Within MS-PBEl, the point defect V_S^{0} (site 5 of 5) in W2Nb2S5Se3 (Cm, no. 8) (supercell size: 24 atoms) is found to have an average DOS within approximately ±0.4 eV of the Fermi level of 0.208 states/eV per atom. Within r²SCAN+rVV10, Ga4Ir2RuSr (R-3m, no. 166) is found to have an average DOS within approximately ±0.4 eV of the Fermi level of 0.358 states/eV per atom.